First-principles data

Crystal & Space group & System & Method & Remark & Result \\
\hline
LaPdGaN & P4/nmm & neutral Pd vacancy, 32-atom cell & r²SCAN & - & DOS near E$_{F}$ (about ±0.4 eV) 0.344 states/eV per atom \\
Pb$_{3}$CdSSe$_{3}$ & - & isolated sheet & HISS & - & computed widest band gap in the vicinity of the Fermi level 1.935 eV; computed energy of the lowest unoccupied state relative to the highest occupied state 1.935 eV \\
Sr3La3ScSe8 & R-3m & neutral La vacancy, 30-atom cell, from the pure elements & r²SCAN & - & formation energy E$_{f}$ 2.8 eV \\
Ca$_{4}$SnP & P4/mmm, No. 123 & - & HSE & - & computed band-gap energy 0.0 eV \\
CoCu$_{2}$Al$_{4}$(11-20) surface & R-3m, No. 166 & 5.5 Å thick & r²SCAN & - & magnetic moment per atom 0.2 μB per atom \\
Cs$_{4}$Ca$_{2}$Cl$_{4}$IBr$_{3}$ & Amm2, No. 38 & - & AM05 & doubtful & directionally averaged hole effective mass (harmonic mean) 1.838 m_0 \\
Ta3WMn2 & - & (101) film, about 12 Å thick ({310} on the underlying cubic axes), with Fe for the outermost Mn & GGA-PBEsol & - & vacuum work function 4.3 eV \\
TiVN & P3m1, No. 156 & - & PBEsol+DMFT & - & computed band-gap energy 0.0 eV \\